Calculated properties

Compound; Method; Shortest Y-C bond in the coordination sphere of the central atom [Å]; Longest center-to-ligand Y-C distance [Å]; Intrinsic atomic orbital partial charge on the central yttrium [e]; QTAIM charge on the central Y [e]
gaseous YCp3; PBE0-D3(BJ); 2.656; 2.710; 1.26; 1.95